First-principles data

ordered Mg₀.₅Zn₀.₅S₀.₅Se₀.₅ (No. 10), external pressure of 9 GPa / vdW-DF3-opt1 / near-Fermi-level density of states (DOS, window half-width ≈ 0.2 eV) 0.178 states/eV per atom
BaZnIn (C2/m) / MS-PBEl / near-Fermi-level density of states (DOS, window half-width ≈ 0.2 eV) 0.770 states/eV per atom